First-principles data

| Formula | Space group | Theory | avg. Im ε_inter for λ from 800 to 2500 nm |
|---|---|---|---|
| orthorhombic ordered ScGa1.5Al0.5 | Fmmm | r²SCAN | 27 |